Crystal  Space group  System  lab value  Method  Remark  Result
Rb$_2$B$_2$Se$_7$ (31-3)  C2/c, monoclinic  -  -  DFT-r2SCAN  -  surface energy 0.2 J/m²
YMg$_2$Ga$_4$  C2/c, monoclinic  -  -  DFT-r2SCAN  -  density 4.95 g/cm³; energy above competing phases 42 meV/atom; cohesive energy 3.09 eV/atom; states at Fermi level 0.41 per eV per atom
LaPt$_2$Al$_3$  P6/mmm, hexagonal  -  -  DFT-r2SCAN  -  shear modulus 58 GPa; Young's modulus 151 GPa
Er$_5$Ge$_3$N  P6$_3$/mcm, hexagonal  -  -  DFT-r2SCAN  -  formation energy -1.2 eV per atom
galenobismutite (PbBi$_2$S$_4$)  -  neutral vacancy on the S sublattice, S-rich chemical potentials  -  r2SCAN+rVV10  -  formation energy 1.9 eV
ordered W$_{0.25}$Mo$_{0.75}$Se$_2$  P-6m2, hexagonal  substitutional Bi on the Se site  -  the study of a defect (r2SCAN+rVV10, against HSE06's band edges)  -  defect's formation energy in mid-gap, under the growth that favours it 1.05 eV
PdZn3  I4/mmm  -  -  r2SCAN with the RPA's correction  -  mean energy of a set of vacancies with the RPA's correction 0.98 eV
BaBe2N2  I4/mcm  -  -  DFT-r2SCAN  -  density 4.53 g/cm³; energy above competing phases -109 meV/atom; cohesive energy 4.99 eV/atom
Ir$_2$Ge$_5$ (100)  C2/c, monoclinic  -  -  DFT-r2SCAN  -  adsorption energy of whole H2O in r2SCAN -0.21 eV
Ga2BiTe  P4/mmm  -  -  r2SCAN+rVV10  -  volume 25 Å³ per atom
SrWN$_3$  P1, triclinic  -  -  r2SCAN+rVV10  -  net magnetic moment 0.0 μB per atom
BaGeTeO6  P-6c2  -  -  DFT-r2SCAN  -  shear modulus 48 GPa; Young's modulus 124 GPa
Rb$_2$LiYI$_6$  Fm-3m, cubic  -  -  DFT-r2SCAN  -  bulk modulus 15 GPa
Sr7AgZr8(BO3)16  P-1  -  -  r2SCAN0  -  density 4.16 g/cm³; energy above competing phases 24 meV/atom
perovskite TbTiO$_3$  -  -  TbTiO3 (phase not stated): ordered moment = 8.1 μB (powder, for Tb, 10 K, canted, 36 deg from [100], neutron diffraction)  DFT-r2SCAN  4f moments left out  largest atomic moment 0.65 μB; magnetisation 0.20 T; lead of parallel spins over the best other order 9.7 meV per magnetic atom
Zr$_8$N$_8$H  F-43m, cubic  nonmagnetic calculation  -  DFT-r2SCAN  -  formation energy -1.7 eV per atom